Task: estimate the harmonic transition-state theory on RPBE//rev-vdW-DF2 result for *CH<sub>2</sub>CHCCH → *CHCHCCH + *H over Ru(10-15).
Answer: log₁₀ of the forward rate constant k<sub>f</sub> (s⁻¹) at 200 °C 8.3, log₁₀ of the forward rate constant k<sub>f</sub> (s⁻¹) at 300 °C 9.1, log₁₀ of the forward rate constant k<sub>f</sub> (s⁻¹) at 400 °C 9.7, log10 k<sub>b</sub> (s⁻¹ per site, unit coverages) at 300 °C 7.5 and common logarithm of the reaction probability per molecule striking the surface from the gas at 300 °C 0.0

Q: What does harmonic transition-state theory on r2SCAN+rVV10//rev-vdW-DF2 give for the MoO(OH)* fragmentation step giving MoO* + OH* on an Mo(110) slab (remark: the same calculation in rev-vdW-DF2 missed its lab check on barriers)?
A: The log₁₀ of the forward rate constant k<sub>f</sub> (s⁻¹) at 200 °C is 7.7, the log₁₀ of the forward rate constant k<sub>f</sub> (s⁻¹) at 300 °C is 8.6, the log₁₀ of the forward rate constant k<sub>f</sub> (s⁻¹) at 400 °C is 9.3 and the log10 k<sub>b</sub> (s⁻¹ per site, unit coverages) at 300 °C is 9.5.